lithium iron dioxide (space group I-42d, #122), ion: Li, by: vacancy / the learned potential PET-OMat (on structures that it relaxed and DFT didn't) / activation energy for Li vacancy hopping (machine-learned force field) 0.83 eV / E_m(V_Li) for 3D percolation (MLIP) 0.83 eV
VCuLiF7 (space group P-1, #2), ion: Li, by: vacancy, directions: 1 / a learned potential (on structures that it relaxed and DFT didn't) / activation energy for Li vacancy hopping (machine-learned force field) 0.35 eV
α-lithium nitridoborate, ion: Li, by: vacancy / the learned potential PET-MAD (on structures that it relaxed and DFT didn't) / activation energy for Li vacancy hopping (machine-learned force field) 0.48 eV / E_m(V_Li) for 3D percolation (MLIP) 0.48 eV
TcLi3O5 (space group Cc, #9), ion: Li, by: vacancy / the learned potential PET-MAD (on structures that it relaxed and DFT didn't) / activation energy for Li vacancy hopping (machine-learned force field) 0.57 eV / E_m(V_Li) for 3D percolation (MLIP) 0.64 eV